Calculated properties

reaction of Rh(NH2)2Cl with NH3 to form Rh(NH2)3 and HCl in the gas phase by ωB97X-D3(BJ) → length of the new rhodium–nitrogen bond in the first reaction product 1.83 Å, Mayer bond order (MBO) of the newly formed Rh–N bond in the first product 1.07, Rh Hirshfeld charge (first product) 0.37 e, H-Cl bond length in the second product (bond formed by the reaction) 1.28 Å, Mayer's bond order for the new hydrogen-chlorine bond in the second-listed product 0.99
gas-phase protolysis Rh(acac)(cod) + (CH3)2NNH2 → Rh(CH3N(CH3)NH)(cod) + Hacac, Hacac: acetylacetone (enol), acac: acetylacetonate, cod: 1,5-cyclooctadiene by ωB97X-D3(BJ) → length of the new rhodium–nitrogen bond in the first reaction product 2.01 Å, Mayer bond order (MBO) of the newly formed Rh–N bond in the first product 1.10, Rh Hirshfeld charge (first product) 0.27 e, H-O bond length in the second product (bond formed by the reaction) 1.01 Å, Mayer's bond order for the new hydrogen-oxygen bond in the second-listed product 0.86